DFT results

cubic TiSr2GeO6 (Fm-3m, no. 225) by revPBE (remark: doubtful) → harmonic mean of the directional hole effective masses 1.129 m_0